DFT results

formula	space group	system	method	remark	result
CuGa<sub>2</sub>Te<sub>4</sub>	#111	-	HSE06 hybrid DFT	-	lowest ω<sub>opt</sub>(Γ) (< 0 if imaginary) 58.95 1/cm
MnPd2Li	Fm-3m	-	DFT (PBEsol)	-	elastic stiffness c12 104.1 GPa; elastic stiffness c44 73.27 GPa; highest spin magnetic moment among all atomic sites 3.808 Bohr magnetons; Poisson's ratio from the Hill-averaged bulk and shear moduli 0.322; polycrystalline longitudinal sound velocity 4.742 km s⁻¹; transverse sound velocity v<sub>t</sub> of the polycrystalline aggregate 2.432 km s⁻¹
TbYIn<sub>2</sub>Al<sub>4</sub>	#123	-	DFT (PBEsol)	without LO-TO splitting	maximum zone-center phonon frequency (no LO-TO splitting) 269 1/cm
Li<sub>4</sub>OBr<sub>2</sub>	#139	+1% biaxial strain in the (110) plane	r2SCAN meta-GGA	-	V/N 15.1 Å3/atom
B20 chromium monogermanide	-	-2% biaxial strain in the (001) plane	rSCAN	-	net magnetization 0.93 Bohr magnetons per atom
CoNiAgAl<sub>3</sub>	#139	I4/mmm order with 100% unlike pairs	TM	doubtful: it includes the strain energy of another functional's geometry	heat of formation -0.40 eV atom⁻¹
calcium ferrite-type CaAl2O4	Pnma	-1.5% biaxial strain in the (001) plane	r2SCANh	-	calculated band-gap energy 6.31 eV
Hf<sub>2</sub>Ge	#140	+1.5% uniaxial strain along [001]	DFT (PBEsol)	-	strain energy per atom 3.041 meV atom⁻¹; uniaxial stress (tension positive) 3.438 GPa
BaSrCo<sub>2</sub>O<sub>6</sub>	#123	started as P4/mmm	SevenNet-0 (machine-learned potential)	-	lowest ω<sub>opt</sub>(Γ) (< 0 if imaginary) -282.9 1/cm
C<sub>30</sub>H<sub>12</sub>S<sub>4</sub>	#2	-	rVV10	-	lowest ω<sub>opt</sub>(Γ) (< 0 if imaginary) 21.08 1/cm
TiScBr<sub>6</sub>	#148	-	DFT (PBEsol)	without LO-TO splitting	maximum zone-center phonon frequency (no LO-TO splitting) 256 1/cm
NbCu7	Fm-3m	-	r2SCAN meta-GGA	-	lattice parameter a 7.394 angstrom; ρ<sub>calc</sub> 8.834 g/cm³; average nearest-neighbour interatomic distance 2.614 angstrom
CrIr<sub>3</sub>Ru<sub>2</sub>	#38	-	DFT-LDA	-	mean density of states in a window of roughly ±0.2 eV centred on E<sub>F</sub> 0.770 states/eV per atom
Pb<sub>4</sub>Cd<sub>2</sub>Te<sub>5</sub>Se	#12	-2% biaxial strain in the (001) plane	r2SCAN meta-GGA	-	calculated band-gap energy 0.15 eV
LaBiAl<sub>2</sub>O<sub>6</sub>	#123	-	HSE06 hybrid DFT	-	calculated band-gap energy 4.31 eV
MgHgZn<sub>2</sub>O<sub>4</sub>	#121	-	MACE-MPA-0 (machine-learned potential)	without LO-TO splitting	maximum zone-center phonon frequency (no LO-TO splitting) 493 1/cm